First-principles data

In6AlGaP2Sb6 [Imm2]; WC; formation energy referenced to the Amm2 phases of In$_3$GaPSb$_3$ and In$_3$AlPSb$_3$ 0.279 meV per atom